First-principles data

When neutral V(Ca) in johachidolite (CaAlB3O7) (vs. pure elements, 48 atoms/cell) is calculated with DFT-LDA (remark: doubtful: it includes the strain energy of another functional's geometry), the formation enthalpy is 10.95 eV. When a neutral O interstitial in Co5Se8 (I-4m2) (26-atom cell, Co-rich) is calculated with r²SCAN-L (remark: doubtful: it includes the strain energy of another functional's geometry), the formation enthalpy is 0.09 eV. We ran DFT-LDA on neutral V(Sb) in tetragonal Au4InBiSb2 (I4/mmm, tetragonal) (vs. pure elements, 32 atoms/cell) (remark: doubtful: it includes the strain energy of another functional's geometry) and found that its formation enthalpy is 1.21 eV. We ran GGA-PBEsol on neutral O(i) in rhombohedral Sc8C3Se3O (R-3m, rhombohedral) (vs. pure elements, 30 atoms/cell) and found that its formation enthalpy is -5.53 eV. When neutral V(Al) (site 1 of 3) in monoclinic In2Ga3Al3P8 (Pm, monoclinic) (vs. pure elements, 32 atoms/cell) is calculated with HSE (remark: doubtful: it includes the strain energy of another functional's geometry), the formation enthalpy is 5.73 eV. We ran MACE-MPA-0+D3(BJ) (machine-learned potential) on a neutral S vacancy (next to 2 Al and 1 Ga) in a sheet of GaAlS3 (20-atom cell, from the pure elements) and found that its formation enthalpy is 2.64 eV. When neutral V(Ta) in hexagonal Mg2TaAlB8 (P6/mmm, hexagonal) (vs. pure elements, 48 atoms/cell) is calculated with GGA-PBEsol, the formation enthalpy is 4.08 eV. When a neutral Ba vacancy in BaZn3Ga4 (P4/mmm) (32-atom cell, from the pure elements) is calculated with r²SCAN+SOC (remark: doubtful: it includes the strain energy of another functional's geometry), the formation enthalpy is 3.46 eV. We ran SevenNet-0 (machine-learned potential) on neutral V(Mo) in orthorhombic MoRh2 (Cmcm, orthorhombic) (Rh-rich case, periodic cell with 36 atoms) and found that its formation enthalpy is 1.53 eV. We ran SG4 on a neutral Rh interstitial in Rh2Al3 (P-3m1) (30-atom cell, Al-rich) (remark: doubtful: it includes the strain energy of another functional's geometry) and found that its formation enthalpy is -1.12 eV. When a neutral O vacancy (next to 1 Ca and 3 In) in CaIn5O8 (F-43m) (56-atom cell, from the pure elements) is calculated with r²SCAN (remark: doubtful), the formation enthalpy is 4.78 eV. When neutral V(Te) (site 2 of 3) in monoclinic Sc5Te8 (C2/m, monoclinic) (Sc-rich case, periodic cell with 26 atoms) is calculated with GGA-PBEsol, the formation enthalpy is -0.50 eV. We ran GGA-PBEsol on neutral V(Ni) in perovskite LiNiH3 (vs. pure elements, 40 atoms/cell) and found that its formation enthalpy is 0.88 eV. We ran BLYP on neutral V(Cu) in tetragonal YScCu (P4/nmm, tetragonal) (vs. pure elements, 24 atoms/cell) (remark: doubtful: it includes the strain energy of another functional's geometry) and found that its formation enthalpy is 1.43 eV. We ran HSE on neutral V(O) (site 3 of 8) in rhombohedral Mg3Zn5O8 (R3m, rhombohedral) (vs. pure elements, 48 atoms/cell) (remark: doubtful: it includes the strain energy of another functional's geometry) and found that its formation enthalpy is 6.42 eV. We ran HSE on neutral Pd(Pt) in orthorhombic Mg2PtPd (Cmmm, orthorhombic) (vs. pure elements, 32 atoms/cell) (remark: doubtful: it includes the strain energy of another functional's geometry) and found that its formation enthalpy is 0.26 eV. When neutral Hf(Ta) in cubic HfZrTa4 (F-43m, cubic) (vs. pure elements, 24 atoms/cell) is calculated with r²SCAN, the formation enthalpy is 0.60 eV. When neutral V(O) (site 2 of 3) in orthorhombic BaSn2O3 (Pca21, orthorhombic) (vs. pure elements, 24 atoms/cell) is calculated with HSE (remark: doubtful: it includes the strain energy of another functional's geometry), the formation enthalpy is 3.93 eV. We ran SCAN+rVV10 on a neutral As-on-P antisite (site 3 of 5) in In6P5As (Pm) (24-atom cell, from the pure elements) (remark: doubtful: it includes the strain energy of another functional's geometry) and found that its formation enthalpy is 0.03 eV. We ran MACE-MPA-0 (machine-learned potential) on a neutral Ti-on-Ru antisite in Ti4RuCoCu2 (P4mm) (32-atom cell, from the pure elements) and found that its formation enthalpy is -0.15 eV. We ran r²SCAN+rVV10 on neutral Si(C) (next to 1 C) in orthorhombic SiC (carborundum) (Amm2, orthorhombic) (C-rich case, periodic cell with 48 atoms) (remark: doubtful: the cell isn't fully relaxed) and found that its formation enthalpy is 0.89 eV. We ran PET-OMAD-S (machine-learned potential) on neutral Ti(Hf) in tetragonal HfZrTi3N5 (I4mm, tetragonal) (vs. pure elements, 50 atoms/cell) and found that its formation enthalpy is -0.02 eV. When neutral Ge(Ga) (4-fold site) in orthorhombic Sr2Zn4Ga3Ge (C222, orthorhombic) (vs. pure elements, 30 atoms/cell) is calculated with GGA-PBEsol, the formation enthalpy is -0.01 eV. When neutral Ce(Rh) (next to 3 Ce and 6 Pb) in hexagonal CeRhPb (P-62m, hexagonal) (vs. pure elements, 27 atoms/cell) is calculated with MACE-MPA-0 (machine-learned potential), the formation enthalpy is 1.78 eV.